First-principles data

Task: estimate the DFT-PBEsol result for AgRhS2 in No. 166.
Answer: formation energy -0.4 eV per atom

Q: What does DFT-r2SCAN give for Y2CS in No. 160 (-1.5% biaxial strain parallel to (11-20))?
A: The strain normal to the (11-20) plane is 0.889 %.

Task: estimate the DFT-HSE06 result for Ge3Sb2Se2Te4 in No. 160.
Answer: calculated band gap 0.2 eV

Task: estimate the DFT (LDA) result for W3S2Se4 in No. 156 (using the Pt3S2Se4 cell parameters).
Answer: density of states within about 0.2 eV of the Fermi level 0.550 states/eV per atom